Simulation summary

N on Ge's site next to a vacancy of Ge in diamond-cubic Ge in Fd-3m (at the measured lattice, charge -3, C3v symmetry) was studied in PBEsol, where its ⟨d(N–Ge)⟩ (defect N, 3 neighbors, 64-site cell, 1 k-point) equals 1.959 Å.